Calculated properties

Task: estimate the PBEsol on r2SCAN geometries result for K diffusing by the vacancy mechanism in orthorhombic titanium disilicide (TiSi2) [Cmcm] (on the Si site, paired with a V_Si, axes a < c < b) (remark: the same calculation in r2SCAN missed its lab check).
Answer: activation energy of diffusion at a fixed vacancy concentration 0.34 eV

Task: estimate the RPBE on r2SCAN geometries result for Ir migration by the vacancy mechanism in HfC [Fm-3m] (on Hf's site, paired with a vacancy of Hf) (remark: the same calculation in r2SCAN missed its lab check).
Answer: activation energy of diffusion at a fixed vacancy concentration 3.94 eV